Computed values

[CrF6]³⁻ in aqueous solution, octahedral, quartet by ωB97M-V/SMD//B3LYP-D4 with no outer waters -> Wiberg bond order from Cr to F 0.38
[CrF(OH)3(H2O)2]- in aqueous media, octahedral, quartet by ωB97M-V/SMD//B3LYP-D4 with no outer waters -> Wiberg bond order from Cr to F 0.38, lowest Wiberg bond order from Cr to hydroxide 0.49, highest Wiberg bond order from Cr to hydroxide 0.56, Wiberg bond order from Cr to water 0.21